Simulation summary

rhombohedral Bi2Sn2Sr7 (space group R-3m), temperature: 900, bands: hse06, doping: 19 | Boltzmann transport in two models of scattering (r2SCAN's bands fitted to HSE06's, with spin-orbit coupling) | two-signed Seebeck coefficient S (T = 900 K): -139 μV/K
monoclinic Mo5SrO8 (space group P2_1/c), temperature: 900, bands: hse06, doping: 19 | Boltzmann transport in two models of scattering (r2SCAN's bands fitted to HSE06's, with spin-orbit coupling) | two-signed Seebeck coefficient S (T = 900 K): 0.0 μV/K
rhombohedral ScSiTe3 (space group R-3), temperature: 900, bands: hse06, doping: 19 | Boltzmann transport in two models of scattering (r2SCAN's bands fitted to HSE06's, with spin-orbit coupling) | two-signed Seebeck coefficient S (T = 900 K): -39 μV/K